Calculations on the reaction [C5H4N]* + HfCl4 → Cl* + [C5H4N]HfCl3* at a full inhibitor layer of pyridine (bound by pyridine → C5H4N* + H*; 3.8 per nm²), less one molecule per cell, on bare C54-TiSi2(001) (1.57 nm² cell) with r²SCAN+rVV10 (remark: not checked against measurements; the slab has a lower form; the top may be a constrained point on the way into the layer) yield a TS energy relative to separated reactants of -0.06 eV. With PBE0-D3(BJ)//ωB97X-D3(BJ), we obtain for the reaction IrHCl2(g) + e⁻ → IrHCl⁻(g) + Cl(g) (remark: not checked against measurements) a thermochemical threshold at 0 K of 1.26 eV. With HSE06 on r²SCAN geometries, we obtain for an In atom (bonded to 5 O; 3.51 Å from the defect) at an O vacancy holding one H (charge +1; as H on metal; the missing O was bonded to 1 In, 1 Ga and 1 Zn; nearest metals Ga at 1.8 Å, In at 2.1 Å, Zn at 2.4 Å, In at 3.2 Å and Zn at 3.3 Å) in a-InGaZnO (In:Ga:Zn = 4:2:3) (remark: such values missed their lab check, which had only other elements; a learned potential made the glass; the sign means little, as η is near 1) a quadrupole coupling constant C_Q of ¹¹⁵In of 167 MHz. Calculations on dissociative electron attachment to gas-phase IrF3(OH) forming OH⁻ and IrF3 with ωB97M-V//ωB97X-D3(BJ) (remark: not checked against measurements) yield a thermochemical threshold at 0 K of 1.43 eV. Calculations on Ta on the Mo site in moly disilicide (space group I4/mmm) with r2SCAN yield a QTAIM atomic charge q(Ta) of 0.79 e, a local magnetic moment on Ta of 0.0 μ_B, a relaxation volume of 3.1 Å^3, a shortest tantalum-silicon distance of 2.62 Å and a shortest tantalum-molybdenum distance of 3.22 Å. Calculations on a Si-centred dangling bond with O₂Si back-bonds near the interface of SiO2 grown on Si(110) (within non-crystalline SiO2, 1.4 Å from interface no. 1) with TASK (remark: one site in one model; shallow levels aren't counted) yield a stable charge state at the Si VBM of 1 e and a defect charge state with the Fermi level at the Si conduction band edge of 0.00 e. With DD-PBE0 on HSE06 geometries, we obtain for interstitial F in InGaZnO4 (space group P2/m) (Ga and Zn ordered in rows, charge 0, spin 1/2, about Cs symmetry, nucleus: Zn with 4 O at 1.96 to 1.99 Å, 3.53 Å from the atom with the most spin, mean of 2 alike) an atomic spin population (Voronoi partitioning) of 0.004 electrons. With r²SCAN+rVV10, we obtain for tetragonal (P42/nmc) ZrO2 with La on 6.25% of the cation sites and compensating vacancies on 1.56% of the O sites (clamped to the polar phase's (111) plane at -1% biaxial strain, in its own lowest orientation, one quasi-random Zr30La2O63 cell) a volume per cation site of 34.20 Å^3 and a mean of the two in-plane normal stresses (positive in tension) of -0.3 GPa. Calculations on substitutional Zn on one Al site 1.1 Å below the Al-terminated Al3Ti(110) surface with rev-vdW-DF2 yield a height of the zinc atom over the uppermost atoms of the pristine surface of -1.02 Å, a Zn off-centering distance of 0.08 Å, a d_min(Zn–Al) of 2.71 Å, a d_min(Zn–Ti) of 2.75 Å, an atoms-in-molecules (AIM) charge of zinc of -0.65 e and a largest atomic displacement in the host lattice of 0.03 Å. With TASK on r²SCAN geometries, we obtain for the (0001) intrinsic stacking fault with ...ABABCACA... stacking in beryllia (space group P6_3mc) (ε_zz = −3% (z ∥ plane normal), enthalpy at the corresponding fixed σ_zz, repeat distance 51 Å) (remark: not checked against measurements) a computed band gap of the perfect crystal of 10.121 eV. Calculations on wurtzite Al0.75Sc0.25N with Y on 16.7% of the cation sites (stress-free, one quasi-random Al28Sc12Y8N48 cell, single domain) with LDA (remark: the same calculation in r2SCAN+rVV10 missed its lab check) yield a piezoelectric tensor component d33 of 37.7 pm/V, a piezoelectric tensor component d31 of -14.3 pm/V, a piezoelectric tensor component d15 of -3.5 pm/V and an effective d33,f of a film clamped by its substrate, along c of 16.06 pm/V. With r2SCAN, we obtain for a Ga atom (bonded to 5 O at 1.85 to 2.13 Å) in amorphous In-Ga-Zn oxide (In:Ga:Zn = 1:2:1) (defect-free, quenched sample 4) (remark: such values missed their lab check; a learned potential made the glass) a ⁷¹Ga C_Q of 21.5 MHz and a η_Q of 0.39.